Q: What does PBE spin-spin tensor give for NV⁻ in 3C-SiC with side Sn and back Sn at (+2, +2, 0)% strain?
A: The axial zero-field splitting (ZFS) constant D is 1528 MHz and the non-axial zero-field splitting parameter E is 99.1 MHz.

Task: estimate the VASP (PBE) result for the negatively charged NV center with one side-site and one back-site silicon atom in diamond strained by (+0.6%, +0.6%, 0%).
Answer: axial zero-field splitting (ZFS) constant D 2923 MHz, non-axial zero-field splitting parameter E 616 MHz, ¹³C Fermi contact term at C1 143 MHz and anisotropic component b of the hyperfine interaction with ¹³C at C1 14.1 MHz